Q: What does r2SCAN give for oxygen-site fluorine (F_O) (site 7 of 8) in Ru3Ca2O8 (P1) (substituted fraction x = 1/16)?
A: The substitutional energy is -0.99 eV.

Task: estimate the optB88-vdW result for Hg2Au3AgO8 (P-1) (remark: doubtful: it includes the strain energy of another functional's geometry).
Answer: mixing energy relative to Ag2HgO4 and Au2HgO4 in the I41/a structure -3.249 meV atom⁻¹

Q: What does r2SCAN give for a (100)-oriented surface of MoSnIn2O8 (Cmmm) (thickness t = 10.0 Å)?
A: The mean NN distance is 1.951 Å, the vertical distance between the film's topmost and bottommost nuclei is 9.555 Å and the shortest interatomic distance is 1.781 Å.

Q: What does SevenNet-l3i5 (machine-learned potential) give for a (110)-oriented surface of Co4WTi5 (P4/mmm) (thickness t = 8.5 Å)?
A: The E_surf is 1.68 J/m2.

Task: estimate the PET-OMat-S (machine-learned potential) result for PdNiCo2 (Pmm2).
Answer: mean atomic volume 12.1 Å^3/atom

Q: What does EAM (force field) give for Ag3Au4 (Immm)?
A: The compression modulus is 143 GPa.

Task: estimate the PBEsol result for HgCd2Mg2SeTe4 (C2).
Answer: m_e* 0.09 m0

Q: What does HSE06 give for a (010)-oriented surface of ordered Hf0.5Zr0.5Ge (Pmc21) (thickness t = 16.0 Å)?
A: The density of states within about 0.2 eV of the Fermi energy is 0.475 states/eV per atom.

Task: estimate the BLYP result for VIr3 (P63/mmc).
Answer: density of states within about 0.2 eV of the Fermi energy 0.425 states/eV per atom

Q: What does r²SCAN+SOC give for V2Ta3C5 (C2/m)?
A: The density of states within about 0.4 eV of the Fermi energy is 0.353 states/eV per atom.

Task: estimate the PBEsol result for InLaTlRbO4 (P2/m).
Answer: mean atomic volume 17.2 Å^3/atom

Task: estimate the r²SCAN+SOC result for Hf substituting for Ti (site 1 of 3) in TaTi5C4Si2 (P-3m1) (1 in 20).
Answer: density of states within about 0.4 eV of the Fermi energy 0.309 states/eV per atom

Q: What does MACE-MPA-0 (machine-learned potential) give for Ga2CaAs2O7 (R32)?
A: The mean atomic volume is 16.0 Å^3/atom.

Task: estimate the r2SCAN result for copper-site beryllium (Be_Cu) in auricupride (Cu3Au) (substituted fraction x = 1/24).
Answer: unit-cell parameter a 3.728 Å, average of the 12 shortest interatomic distances from the doping site 2.610 Å and per-atom volume change ΔV/V_0 -0.718 %

Task: estimate the r²SCAN+rVV10 result for aluminum-site titanium (Ti_Al) in Cr3Si-type AlMo3 (substituted fraction x = 1/8).
Answer: substitutional energy 0.85 eV

Task: estimate the HSEsol result for the (110) surface of Na2LiRhH6 (Fm-3m) (10.2 Å film).
Answer: CBM depth below vacuum 2.27 eV